Compound, Symmetry, Method, Mean S–neighbor distance (3 nearest neighbors) [Å], Mean Se–neighbor distance (3 nearest neighbors) [Å]
HfZrTiSeS5, Cm, r2SCAN+D3(BJ), 2.510, 2.633